First-principles data

Fe₃B₇O₁₄ (Cc, No. 9); r²SCAN+U and HSE06; maximum thickness-shear electromechanical coupling coefficient k²: 0.3 %; maximum effective transverse piezoelectric coefficient e_31,f: 0.23 C m⁻²; maximum energy harvesting figure of merit: 0.85 GPa
CrGeON (Pmc2₁, No. 26); r²SCAN and HSE06; maximum thickness-shear electromechanical coupling coefficient k²: 3.8 %; maximum effective transverse piezoelectric coefficient e_31,f: 0.67 C m⁻²; maximum energy harvesting figure of merit: 5.0 GPa
NiCoV4O12 (P1); r²SCAN+U and HSE06; maximum thickness-shear electromechanical coupling coefficient k²: 0.1 %; maximum effective transverse piezoelectric coefficient e_31,f: 0.10 C m⁻²; maximum energy harvesting figure of merit: 0.14 GPa
ZrFeIrAl (F4̄3m, No. 216); r2SCAN; maximum thickness-shear electromechanical coupling coefficient k²: 0.5 %; maximum effective transverse piezoelectric coefficient e_31,f: 0.50 C m⁻²; maximum energy harvesting figure of merit: 0.65 GPa
CdZnS2 (Pmn21); r2SCAN; maximum thickness-shear electromechanical coupling coefficient k²: 3.0 %; maximum effective transverse piezoelectric coefficient e_31,f: 0.39 C m⁻²; maximum energy harvesting figure of merit: 1.8 GPa
half-Heusler LiAlSi; r2SCAN; maximum thickness-shear electromechanical coupling coefficient k²: 2.3 %; maximum effective transverse piezoelectric coefficient e_31,f: 0.48 C m⁻²; maximum energy harvesting figure of merit: 1.6 GPa
Ga₄SnSb₂Te (I4̄2m, No. 121); r²SCAN+rVV10 and r²SCAN; maximum thickness-shear electromechanical coupling coefficient k²: 1.5 %; maximum effective transverse piezoelectric coefficient e_31,f: 0.30 C m⁻²; maximum energy harvesting figure of merit: 0.6 GPa
SrVTeO₆ (P312, No. 149); r²SCAN and HSE06; maximum thickness-shear electromechanical coupling coefficient k²: 0.7 %; maximum effective transverse piezoelectric coefficient e_31,f: 0.30 C m⁻²; maximum energy harvesting figure of merit: 0.73 GPa
NbP₂S₈ (P4̄n2, No. 118); r2SCAN; maximum thickness-shear electromechanical coupling coefficient k²: 0.2 %; maximum effective transverse piezoelectric coefficient e_31,f: 0.05 C m⁻²; maximum energy harvesting figure of merit: 0.05 GPa
InPSe₂S₂ (C2, No. 5); r²SCAN+rVV10 and r²SCAN; maximum thickness-shear electromechanical coupling coefficient k²: 1.9 %; maximum effective transverse piezoelectric coefficient e_31,f: 0.28 C m⁻²; maximum energy harvesting figure of merit: 0.86 GPa
La₃CuSnS₇ (P6₃, No. 173); r2SCAN; maximum thickness-shear electromechanical coupling coefficient k²: 22.4 %; maximum effective transverse piezoelectric coefficient e_31,f: 1.64 C m⁻²; maximum energy harvesting figure of merit: 12.5 GPa
RbZnPO₄ (P2₁, No. 4); r2SCAN; maximum thickness-shear electromechanical coupling coefficient k²: 1.8 %; maximum effective transverse piezoelectric coefficient e_31,f: 0.30 C m⁻²; maximum energy harvesting figure of merit: 1.5 GPa
ZrTa(PO₄)₃ (R3c, No. 161); r2SCAN; maximum thickness-shear electromechanical coupling coefficient k²: 0.1 %; maximum effective transverse piezoelectric coefficient e_31,f: 0.11 C m⁻²; maximum energy harvesting figure of merit: 0.14 GPa
ZrP₂Se₆ (R3, No. 146); r²SCAN+rVV10 and r²SCAN; maximum thickness-shear electromechanical coupling coefficient k²: 0.4 %; maximum effective transverse piezoelectric coefficient e_31,f: 0.11 C m⁻²; maximum energy harvesting figure of merit: 0.12 GPa
CrGeSbO₆ (P4₂nm, No. 102); r²SCAN+U and HSE06; maximum thickness-shear electromechanical coupling coefficient k²: 0.0 %; maximum effective transverse piezoelectric coefficient e_31,f: 0.03 C m⁻²; maximum energy harvesting figure of merit: 0.01 GPa
Ag2CdSnS4 (I-42m); r²SCAN+rVV10 and r²SCAN; maximum thickness-shear electromechanical coupling coefficient k²: 7.6 %; maximum effective transverse piezoelectric coefficient e_31,f: 0.44 C m⁻²; maximum energy harvesting figure of merit: 2.2 GPa
ZnCoGeO₄ (P4₁22, No. 91); r²SCAN+U and HSE06; maximum thickness-shear electromechanical coupling coefficient k²: 0.0 %; maximum effective transverse piezoelectric coefficient e_31,f: 0.02 C m⁻²; maximum energy harvesting figure of merit: 0.01 GPa
FeCr₂SeS₃ (Cm, No. 8); r²SCAN+U and HSE06; maximum thickness-shear electromechanical coupling coefficient k²: 0.5 %; maximum effective transverse piezoelectric coefficient e_31,f: 0.19 C m⁻²; maximum energy harvesting figure of merit: 0.27 GPa
CaIn₂TiO₆ (R3, No. 146); r2SCAN; maximum thickness-shear electromechanical coupling coefficient k²: 5.9 %; maximum effective transverse piezoelectric coefficient e_31,f: 1.15 C m⁻²; maximum energy harvesting figure of merit: 8.7 GPa
NbOCl₃ (P4̄2₁m, No. 113); r²SCAN+rVV10 and r²SCAN; maximum thickness-shear electromechanical coupling coefficient k²: 0.0 %; maximum effective transverse piezoelectric coefficient e_31,f: 0.03 C m⁻²; maximum energy harvesting figure of merit: 0.01 GPa
SrCu₂GeS₄ (P3₂21, No. 154); r2SCAN; maximum thickness-shear electromechanical coupling coefficient k²: 0.2 %; maximum effective transverse piezoelectric coefficient e_31,f: 0.12 C m⁻²; maximum energy harvesting figure of merit: 0.14 GPa
CuMg₂GaSe₄ (I4̄2m, No. 121); r2SCAN; maximum thickness-shear electromechanical coupling coefficient k²: 1.2 %; maximum effective transverse piezoelectric coefficient e_31,f: 0.17 C m⁻²; maximum energy harvesting figure of merit: 0.4 GPa
NiCoTeO₆ (P4₂nm, No. 102); PBEsol+U; maximum thickness-shear electromechanical coupling coefficient k²: 0.1 %; maximum effective transverse piezoelectric coefficient e_31,f: 0.17 C m⁻²; maximum energy harvesting figure of merit: 0.16 GPa
ZnMnCr₄S₈ (F4̄3m, No. 216); r²SCAN and HSE06; maximum thickness-shear electromechanical coupling coefficient k²: 0.1 %; maximum effective transverse piezoelectric coefficient e_31,f: 0.07 C m⁻²; maximum energy harvesting figure of merit: 0.06 GPa
Y₂Si₃O₃N₄ (P4̄2₁m, No. 113); r2SCAN; maximum thickness-shear electromechanical coupling coefficient k²: 1.5 %; maximum effective transverse piezoelectric coefficient e_31,f: 0.45 C m⁻²; maximum energy harvesting figure of merit: 1.7 GPa
As₂P (Cm, No. 8); r²SCAN+rVV10 and r²SCAN; maximum thickness-shear electromechanical coupling coefficient k²: 0.7 %; maximum effective transverse piezoelectric coefficient e_31,f: 0.24 C m⁻²; maximum energy harvesting figure of merit: 0.5 GPa
Ti₂Pd₂GaSb (I4̄2d, No. 122); r2SCAN; maximum thickness-shear electromechanical coupling coefficient k²: 0.0 %; maximum effective transverse piezoelectric coefficient e_31,f: 0.11 C m⁻²; maximum energy harvesting figure of merit: 0.05 GPa
AgGeBO₄ (I4̄, No. 82); r2SCAN; maximum thickness-shear electromechanical coupling coefficient k²: 1.9 %; maximum effective transverse piezoelectric coefficient e_31,f: 0.51 C m⁻²; maximum energy harvesting figure of merit: 3.9 GPa
EuB₄O₇ (Pmn2₁, No. 31); r²SCAN and HSE06; maximum thickness-shear electromechanical coupling coefficient k²: 1.2 %; maximum effective transverse piezoelectric coefficient e_31,f: 0.67 C m⁻²; maximum energy harvesting figure of merit: 5.2 GPa
Ti3TeO8 (P1); r2SCAN; maximum thickness-shear electromechanical coupling coefficient k²: 5.2 %; maximum effective transverse piezoelectric coefficient e_31,f: 0.30 C m⁻²; maximum energy harvesting figure of merit: 1.6 GPa
doubly ordered perovskite NaYNiWO₆; r²SCAN+U and HSE06; maximum thickness-shear electromechanical coupling coefficient k²: 2.8 %; maximum effective transverse piezoelectric coefficient e_31,f: 0.42 C m⁻²; maximum energy harvesting figure of merit: 1.2 GPa
Hf₂ZrNi₄Sb₄ (I4̄2m, No. 121); r2SCAN; maximum thickness-shear electromechanical coupling coefficient k²: 0.0 %; maximum effective transverse piezoelectric coefficient e_31,f: 0.04 C m⁻²; maximum energy harvesting figure of merit: 0.01 GPa